Within MVS, Pd8CoFe2 [C2/m, No. 12] is found to have a density of states within about 0.4 eV of the Fermi level of 0.716 states/eV per atom, a spin polarisation near the Fermi level of -59.70 % and a largest spin moment on one atom of 3.418 μB.
Ir-site Ag (Ag_{Ir}) in L10 IrV (1/16 substitution) was studied in DFT (PBEsol), where its density of states within about 0.4 eV of the Fermi level equals 0.989 states/eV per atom.